Computed values

## atomic I adsorbed on Ni-terminated δ-Ni2Si(100) (axes b < a < c) precovered with 2.9 CH2CHCH2 per nm², 1.05 nm² cell
optB88-vdW//rev-vdW-DF2 results
remark: the same calculation in rev-vdW-DF2 missed its lab check on clean surfaces; the layer rearranges into a higher form than its reference, and a lower one may exist
adsorption energy, with more negative values meaning stronger binding: -2.59 eV
ΔE$_{ads}$ relative to the clean surface (positive = weaker adsorption): 0.47 eV

## cubic diamond (carbon), cadmium at a substitutional site ($\mathrm{Cd_{C}}$), charge 0, spin 1, about C3v symmetry, nucleus: Cd with 12 C at 1.89 to 2.57 Å, part of the defect, 1.92 Å from the atom with the most spin
DD-PBE0 on HSE06 geometries results
N↑ − N↓ in the atom's Voronoi cell: 0.222 electrons

## Ta(NtBu)(NEt2)3 adsorbed on bare β-Si3N4(0001), coverage 0.67 per nm², intact
rev-vdW-DF2//r2SCAN+rVV10 results
remark: not checked against measurements; the surface is metastable, as it has a lower form
E$_{ad}$ (negative values indicate attraction to the surface): -3.76 eV

## a free-standing (0001) film of 7 cation layers cut from wurtzite (P63mc) AlN, 2×2 cell, with 3 × (OH⁻ added on the positive face and H⁺ added on the negative face), doped with 1 Sc for Al per 33 Å² cell, dopants in the middle layers
LDA on r2SCAN+rVV10 geometries results
remark: not checked against measurements
solution energy (taking up rock-salt ScN and giving off wurtzite AlN): 1.384 eV per Sc

## HCOOH(ads) → CHOH(ads) + O(ads) on Ru(0001) at an O precoverage of 9.8 nm⁻², 1.02 nm² cell
optB88-vdW//rev-vdW-DF2 results
remark: the same calculation in rev-vdW-DF2 missed its lab check on clean surfaces' barriers; the barrier may be too high, as the path starts above the reactants' lowest state
activation energy (E$_{a}$) relative to the adsorbed reactant state: 1.41 eV
reverse activation energy relative to the separately adsorbed products: 0.76 eV
energy of the activated complex relative to the reactant in the gas phase: 0.44 eV
E$_{TS}$(covered) − E$_{TS}$(clean), both relative to the gas phase: 0.68 eV

## rhodium metal (Rh) [Fm-3m], cleavage through a sheet of Zn on Rh sites in the (111) plane, 4.0 Zn per nm² or 1 per 4 primitive cells of the plane, neutral cell, cut between atomic planes 2.19 Å apart
r2SCAN results
remark: r2SCAN probably overstates the clean faces' magnetism
maximum local magnetic moment at a rigid opening of 2.2 Å: 0.40 μB
maximum local magnetic moment at large rigid separation: 0.40 μB

## α-cristobalite SiO2(101) with 4.9 single silanols per nm², band of the O-C stretch of CH3 bonded to O (one mode per cell) at the reacting site after the step O-H* + SiMe3(OMe) → O-SiMe2(OMe)* + CH4, 1.6 nm² cell
PBEsol results
remark: not checked against measurements; the product may have lower forms; rough, from few k-points
sum of the two in-plane components of the infrared intensity per cell: 200 km/mol

## diffusion of the interstitial O in bulk tetragonal MoSi2
r2SCAN+rVV10 results
remark: the same calculation in r2SCAN missed its lab check
E$_{m}$: 0.86 eV

## platinum dialuminide (PtAl$_{2}$) [Fm-3m], chlorine interstitial ($\mathrm{Cl_{i}}$), most stable site, Cl takes a site of Pt and pushes that atom out, Cl next to 8 Al, host Pt displaced off the lattice sites, Cl taken from HCl with release of H2
r2SCAN+rVV10 on rescaled r2SCAN geometries results
remark: not checked against measurements; the lowest interstitial has a host atom off its site, which may take a high barrier to reach; in the undisturbed crystal it would dissolve less, bind to vacancies much more strongly and perhaps move faster
dissolution energy neglecting zero-point vibrations: 1.20 eV
ZPE-corrected solution energy (ZPE from r2SCAN): 1.18 eV

## AlN(10-10), with one OH on each top Al and one H on each top N, surface O atom (bonded to H and Al, and to Hf of the adsorbate; accepting an H bond from N, donating an H bond to O; level with the adsorbate-free surface's top heavy atom) beside reacted Hf(NMe2)4 (split into C6H18HfN3 (on O) and C2H7N (with H from the slab, with no bond to the surface)), coverage 1.08 per nm²
PBEsol ΔSCF on r2SCAN+rVV10 geometries results
remark: its lab check passed, but had no case like this; the surface is metastable, as it has a lower form; other products may be lower
BE(O 1s) relative to E$_{vac}$ of the surface prior to adsorption (single-line experimental calibration): 536.49 eV

## amorphous indium zinc oxide with an atomic In:Zn ratio of 2:1, O atom (neighbours In at 2.16 Å (which has 3 O), In at 2.20 Å (5 O), In at 2.21 Å (6 O), In at 2.44 Å (5 O); 2.79 Å from the defect) at an O vacancy with one H 3.3 Å away (charge 0; as H on metal; the missing O was bonded to 1 In and 2 Zn; the metals nearest to the vacant site are In at 2.0 Å, In at 2.0 Å, In at 2.6 Å, In at 2.7 Å and In at 3.8 Å)
r2SCAN results
remark: not checked against measurements; a learned potential made the glass; it may ionize in a larger cell; this form is never the stable one in HSE06
¹⁷O a$_{iso}$: -41.4 MHz
¹⁷O HFC tensor principal value of least magnitude: -31.3 MHz
principal ¹⁷O hyperfine coupling constant of intermediate magnitude: -31.7 MHz
¹⁷O HFC tensor principal value of greatest magnitude: -61.0 MHz

## amorphous multicomponent oxide with In, Ga and Zn cations in a mole ratio of 3:2:1, H on metal at interstitial H (charge -1)
r2SCAN results
remark: such values missed their lab check, which had only other elements; a learned potential made the glass; some sites aren't minima in HSE06; some sites include a lasting rearrangement of the glass; most sites probably have a lower form
site-averaged ²H quadrupolar coupling magnitude abs(C_Q) over 4 sites bonded to 1 In and 1 Ga: 0.063 MHz
site-averaged ²H quadrupolar coupling magnitude abs(C_Q) over 7 sites bonded to 1 In and 1 Zn: 0.062 MHz

## α-aluminum oxide, copper–magnesium defect pair ($\mathrm{Cu_{i}}$–$\mathrm{Mg_{Al}}$), charge +1, spin 1/2, about C1 symmetry, nucleus: O with 3 Al at 1.86 to 2.04 Å, 1 Cu at 1.95 Å and 1 Mg at 2.08 Å, 1.95 Å from the atom with the most spin
r2SCAN on HSE06 geometries results
remark: in a test radical the isotropic part was over 25% off the all-electron value
Fermi contact hyperfine coupling a$_{iso}$ of ¹⁷O: -34.3 MHz
¹⁷O anisotropic HFCC A$_{aniso}$ (A∥ = A$_{iso}$ + 2A_aniso): -15.8 MHz

## aminated monoclinic HfO2(001), with 3.8 bridging NH2 and 3.8 bridging OH per nm², band of the N-H stretch of weakly hydrogen-bonded NH bonded to two Hf and Si (one mode per cell) at the reacting site after the step N-H* + SiMe3(NMe2) → N-SiMe3* + HNMe2, 1.1 nm² cell
PBEsol results
remark: not checked against measurements; the product may have lower forms
infrared intensity per cell for polarization perpendicular to the surface: 4.0 km/mol

## the reaction MoO2I2* → MoOI2* + O* on Mo(110) precovered with 10.7 NH per nm², 1.12 nm² cell
harmonic transition-state theory on r2SCAN+rVV10//rev-vdW-DF2 results
remark: the same calculation in rev-vdW-DF2 missed its lab check on clean surfaces' barriers; the saddle has no imaginary mode on a rigid slab; the layer rearranges into a higher form than its reference, and a lower one may exist; may be too fast, as any rise to the separated fragments isn't counted
log10 of the reactive uptake coefficient at 300 °C, excluding site blocking by the layer: 0.0

## sinoite (disilicon dinitride oxide), phosphorus–aluminum defect pair ($\mathrm{P_{Si}}$–$\mathrm{Al_{Si}}$), charge -1, spin 1/2, about C1 symmetry, nucleus: Si with 1 O at 1.62 Å and 3 N at 1.71 to 1.73 Å, 2.98 Å from the atom with the most spin
HSE06 results
remark: this charge is never the stable one; the isotropic part lacks core polarization
weakest principal silicon-29 hyperfine coupling: -15.5 MHz
intermediate-magnitude principal value of the ²⁹Si hyperfine tensor: -15.9 MHz
largest-magnitude principal component of A(²⁹Si): -19.5 MHz

## 4H-silicon carbide, phosphorus–aluminum defect pair ($\mathrm{P_{Si}}$–$\mathrm{Al_{Si}}$), 4H polytype, charge 0, on the Si site with 4 C at 1.88 to 1.89 Å
r2SCAN results
remark: such values missed their lab check
initial-state C 1s BE shift vs. pristine bulk (one atom, 1.1 Å from defect center): 0.16 eV
initial-state C 1s core-level shift (CLS) in binding energy vs. pristine bulk, mean over 2 atoms 2.4 Å from the defect centre: 0.82 eV
initial-state C 1s core-level shift (CLS) in binding energy vs. pristine bulk, mean over 2 atoms 2.5 Å from the defect centre: -0.71 eV
initial-state Si 2p core-level shift (CLS) in binding energy vs. pristine bulk, mean over 4 atoms 2.7 Å from the defect centre: 0.03 eV
initial-state C 1s BE shift vs. pristine bulk (one atom, 3.2 Å from defect center): 0.79 eV
initial-state C 1s BE shift vs. pristine bulk (one atom, 3.3 Å from defect center): -0.73 eV

## a shorted capacitor of tetragonal (P4mm) KNbO3 (001) between Ir-ended IrAl(001) electrodes, 16 cation planes thick, ending in NbO2 below and KO above, CsCl-type IrAl strained to fit the film, abrupt single-domain model, polarized toward the top interface, reached by spontaneous reversal from the opposite polarity, planes counted from the interface that the polarization points away from
r2SCAN+rVV10 results
remark: not checked against measurements; the electrode is strained by up to 6.1%
mean net Bader charge on the cations of cation layer 7: 2.85 e
mean net Bader charge on the cations of cation layer 8: 0.83 e
mean net Bader charge on the cations of cation layer 9: 2.85 e
mean net Bader charge on the cations of cation layer 10: 0.83 e
mean net Bader charge on the cations of cation layer 11: 2.85 e
mean net Bader charge on the cations of cation layer 12: 0.83 e

## H$_{3}$PO$_{4}$-mediated Mo–O bond scission in the MoO$_{3}$ model cluster MoO$_{2}$(OH)-OMoO$_{2}$OH in water, 1 further explicit water, etchant at 1 mol/L, a path on which the metal first binds the new group
ωB97M-V/SMD//B3LYP-D4 results
remark: this method missed its lab check; includes the metal's uptake of water; the metal may hold too few waters; forms with a further bridge, which can be much lower, were left out
ΔG$_{TS1}$ relative to the sum of the isolated reactants (Mo–O bond making, T = 25 °C): 5.1 kJ mol⁻¹
ΔG(separated reactants → intermediate) at 25 °C, with the bond still intact and a new ligand other than water on the metal: -17.1 kJ mol⁻¹
relative Gibbs energy of TS2 (Mo-O cleavage and H transfer, 25 °C, separated reactants = 0): 23.3 kJ mol⁻¹
G(product complex) − G(separated reactants) at 25 °C: 16.8 kJ mol⁻¹

## fourth intermediate in the aqueous cleavage of the Si-N bond of SiF3-NHSiF3 (a cluster model of silicon nitride) by HF2⁻, 3 further explicit waters, etchant at 1 mol/L, associative path; at this point: adduct
ωB97M-V/SMD//B3LYP-D4 results
remark: a structure keeps a stray imaginary mode
Wiberg bond index of the Si–N bond to the leaving group: 0.35
IAO charge on the central Si atom: 1.99 e
leaving N atom charge (IAO): -1.00 e
Wiberg bond index (WBI) for the new Si-O bond: 0.51

## PH$_{3}$/TiC(100), clean surface, coverage 0.82 per nm², intact
r2SCAN+rVV10 results
remark: at best metastable, as a reacted form is lower in r2SCAN+rVV10
Q$_{Bader}$(adsorbate), net: 0.01 e
change in work function on adsorption (ΔΦ): -0.41 eV

## threefold-coordinated Ge atom with one dangling bond and three Ge neighbours, near the interface between GeO$_{2}$ and Ge(001), 1.5 Å into the Ge from interface 2, total charge 0, reaction: Ge-H + H′2 → Ge-H′ + HH′
r2SCAN results
remark: one path at one site in one model; not checked against measurements
energy of the initial state with respect to a lone neutral passivated site and a free H$_{2}$ molecule: 0.22 eV
saddle-point energy measured from the neutral passivated site and a gas-phase H$_{2}$ molecule at infinite separation: 2.08 eV
final-state energy relative to the isolated neutral passivated site and gas-phase H$_{2}$: 0.23 eV

## titanium (Ti) [P6$_{3}$/mmc], free-standing 0.93 nm thick (0001) film, 4 atomic layers
RPBE on rescaled r2SCAN geometries results
remark: not checked against measurements; the relaxation wasn't fully converged
energy per atom relative to the bulk crystal at 0 K: 0.426 eV per atom
excess energy normalized by the nominal surface area at 0 K: 1.79 J m-2

## wurtzite gallium nitride [P6$_{3}$mc], cadmium–cadmium defect pair ($\mathrm{Cd_{Ga}}$–$\mathrm{Cd_{Ga}}$), net spin 1 μB at charge -1 and 0 μB at charge -2
DD-r2SCAN results
remark: the pair isn't bound at some charges
(-/2-) CTL above the VBM: 1.59 eV
(-/2-) CTL below the CBM: 2.10 eV